{"formula": "gallium nitride (GaN)", "case": "S at the N position paired with a N vacancy defect, charge +1, spin 1/2, about C1 symmetry, nucleus: N with 4 Ga at 1.93 to 1.95 Å, 1.93 Å from the atom with the most spin", "xc": "HSE06", "¹⁴N isotropic hyperfine coupling constant [MHz]": 24.5, "¹⁴N anisotropic hyperfine constant b (A∥ = a + 2b) [MHz]": 2.92, "¹⁴N quadrupole coupling constant e²qQ/h [MHz]": 0.26, "asymmetry parameter η": 0.14, "site spin magnetisation (Voronoi-cell integration) [electrons]": 0.064, "s-orbital spin population in the atom's PAW sphere [electrons]": 0.008}
{"formula": "wurtzite AlN", "sg": "P63mc", "case": "Ta on Al's site, charge +1, spin 1/2, about Cs symmetry, nucleus: N with 3 Al at 1.91 Å and 1 Ta at 2.08 Å, 2.08 Å from the atom with the most spin", "xc": "DD-PBE0 on HSE06 geometries", "¹⁴N isotropic hyperfine coupling constant [MHz]": -3.21, "¹⁴N anisotropic hyperfine constant b (A∥ = a + 2b) [MHz]": 2.30, "¹⁴N quadrupole coupling constant e²qQ/h [MHz]": -0.50, "site spin magnetisation (Voronoi-cell integration) [electrons]": 0.060}
{"formula": "h-BN", "sg": "P63/mmc", "case": "Al on B's site next to Be on B's site, at the measured lattice, charge 0, spin 1/2, about C1 symmetry, nucleus: N with 3 B at 1.43 to 1.47 Å, 2.4 Å from the atom with the most spin", "xc": "DD-PBE0 on HSE06 geometries", "¹⁴N isotropic hyperfine coupling constant [MHz]": 5.06, "¹⁴N anisotropic hyperfine constant b (A∥ = a + 2b) [MHz]": 2.64, "¹⁴N quadrupole coupling constant e²qQ/h [MHz]": 0.56, "site spin magnetisation (Voronoi-cell integration) [electrons]": 0.044}